lanthanum nickel oxide La<sub>2</sub>Ni<sub>2</sub>O<sub>5</sub> in C2/c, No. 15, N incorporated on the O sublattice (4-fold site), substituted fraction x = 1/20 by DFT-r2SCAN → calculated gap between filled and empty levels 0.000 eV
half-Heusler NbIrGe, neutral Ge-site vacancy, periodic cell with 48 atoms by DFT-HSE06 (remark: doubtful: the run may have ended in a false, metastable or unconverged electronic or spin state) → calculated gap between filled and empty levels 0.000 eV
arsenopyrite-type iridium pernitride, Sr incorporated on the Ir sublattice, substituted fraction x = 1/12 by vdW-DF-C09 → calculated gap between filled and empty levels 0.000 eV
magnesium indium tin oxide Mg<sub>3</sub>In<sub>2</sub>SnO<sub>8</sub> in Cm, No. 8, neutral Mg on the In site (site 1 of 2), periodic cell with 28 atoms by B3PW91 → calculated gap between filled and empty levels 0.000 eV, net spin moment of the cell 1 μB, largest spin moment on one atom 0.227 μB
molybdenum ditelluride (MoTe<sub>2</sub>) in P-6m2, No. 187, neutral Mo-site vacancy (site 2 of 3), periodic cell with 48 atoms by mBEEF → calculated gap between filled and empty levels 0.000 eV
beryllium cadmium tin arsenide BeCdSn<sub>2</sub>As<sub>4</sub> in I-42m, No. 121, Li incorporated on the Be sublattice, substituted fraction x = 1/5 by PBEsol+D3(BJ) → calculated gap between filled and empty levels 0.000 eV
magnesium lead tin sulfide MgPb<sub>2</sub>SnS<sub>4</sub> in P-1, No. 2, Bi incorporated on the Mg sublattice, substituted fraction x = 1/4 by DFT-PBEsol → calculated gap between filled and empty levels 0.000 eV
copper indium gallium telluride Cu<sub>2</sub>InGaTe<sub>4</sub> in I-42m, No. 121 by SCAN → calculated gap between filled and empty levels 0.105 eV
K<sub>2</sub>Na<sub>2</sub>SSe in P4mm, No. 99, neutral Se-site vacancy, periodic cell with 48 atoms by DD-r2SCANH → calculated gap between filled and empty levels 2.372 eV
In4GaBAs6 in P1, Ge substituting for B, 1 in 4 by DFT-r2SCAN → calculated gap between filled and empty levels 0.000 eV
β-molybdenum disilicide in P6<sub>2</sub>22, No. 180, Te incorporated on the Si sublattice, substituted fraction x = 1/18 by DFT-r2SCAN → calculated gap between filled and empty levels 0.000 eV
Ti2BrI5 in Amm2 by r2SCAN+D3(BJ)-ATM → calculated gap between filled and empty levels 0.167 eV
Hg3ZnS2Se2 in Pmm2, Br substituting for Se, 1 in 8 by DFT-r2SCAN → calculated gap between filled and empty levels 0.000 eV
fergusonite yttrium niobate in C2/c, No. 15, Na incorporated on the Nb sublattice, substituted fraction x = 1/4 by DFT-PBEsol → calculated gap between filled and empty levels 0.431 eV
In<sub>6</sub>NPAs<sub>4</sub> in Pm, No. 6, Te incorporated on the As sublattice (site 2 of 4), substituted fraction x = 1/8 by rMS-RPBEl → calculated gap between filled and empty levels 0.000 eV
anti-bixbyite zinc nitride, Cu incorporated on the Zn sublattice, substituted fraction x = 1/24 by PBEsol+D3 → calculated gap between filled and empty levels 0.000 eV